Simulation summary

According to LAK on r²SCAN geometries, bulk GaAs (F-43m) in which N substitutes for 6.25% of the As (N_N = 1.4×10²¹ cm⁻³) (periodic charge-neutral doping, pristine r2SCAN lattice constants, SOC not included) (remark: not checked against measurements) has an rms electron–impurity matrix element times supercell volume at momentum transfer 1.11 Å⁻¹, 0.41 eV from the band edge of 120 eV Å³.
According to LAK on r²SCAN geometries, W-doped In2O3 (Ia-3, 9.5×10²⁰ cm⁻³, 3.12% of In sites substituted) (ordered array of neutral impurities, 6 nearest-neighbor O, pure host's r2SCAN lattice, local symmetry 2, spin-orbit coupling neglected) (remark: not checked against measurements; another form is close in energy, and other methods may prefer it) has an rms electron–impurity matrix element times supercell volume at momentum transfer 0.62 Å⁻¹, 1.21 eV from the band edge of 38 eV Å³.
According to LAK on r²SCAN geometries, N-doped 3C-SiC (F-43m) with 3.7% of the C sites substituted (1.8×10²¹ cm⁻³) (periodic charge-neutral doping, pristine r2SCAN lattice constants, SOC not included) (remark: not checked against measurements) has an rms electron–impurity matrix element times supercell volume at momentum transfer 0.96 Å⁻¹, 0.89 eV from the band edge of 31 eV Å³.
According to r²SCAN, P6_3mc ZnO with a substitutional Ga_Zn concentration of 5.9×10²⁰ cm⁻³ (1.39% of Zn sites) (periodic charge-neutral doping, pristine r2SCAN lattice constants, SOC not included) (remark: not checked against measurements) has an rms electron–impurity matrix element times supercell volume at momentum transfer 0.40 Å⁻¹, 0.54 eV from the band edge of 71 eV Å³.
At the r²SCAN level, InGaZnO4 in the R3m structure with 25% Zr occupancy of the Zn positions (dopant density 3.1×10²¹ cm⁻³) (crystalline, separate Ga and Zn layers, periodic dopants (q = 0), undoped r2SCAN cell, w/o SOC) (remark: not checked against measurements) shows an rms electron–impurity matrix element times supercell volume at momentum transfer 1.12 Å⁻¹, 2.69 eV from the band edge of 23 eV Å³.
At the r²SCAN level, 4H-SiC (P63mc) with Ge on 0.781% of the Si sites (3.8×10²⁰ cm⁻³) (periodic array of neutral dopants, site beside 4 C (hexagonal), at the undoped r2SCAN lattice, site symmetry 3m, no spin-orbit coupling) (remark: not checked against measurements; another form is close in energy, and other methods may prefer it) shows an rms electron–impurity matrix element times supercell volume at momentum transfer 1.18 Å⁻¹, 0.00 eV from the band edge of 4 eV Å³.
At the LAK on r²SCAN geometries level, monoclinic Ga2O3 (β phase, C2/m) with a substitutional Ce density of 9.5×10²⁰/cm³ (2.5% of the Ga lattice sites) (ordered neutral dopants, site CN = 6 (O neighbors), undoped-host lattice (r2SCAN), w/o SOC) (remark: not checked against measurements; dopant states pin the Fermi level, so the carrier count is an estimate) shows an rms electron–impurity matrix element times supercell volume at momentum transfer 0.67 Å⁻¹, 1.19 eV from the band edge of 29 eV Å³.
At the TASK on r²SCAN geometries level, c-Ge (Fd-3m) containing 1.4×10²¹ Bi atoms per cm³ on lattice sites (3.12 at.%) (regularly spaced neutral dopants, constrained to the pristine r2SCAN cell, no SO coupling, CBM assigned to the L point) (remark: not checked against measurements) shows an rms electron–impurity matrix element times supercell volume at momentum transfer 1.11 Å⁻¹, 0.03 eV from the band edge of 59 eV Å³.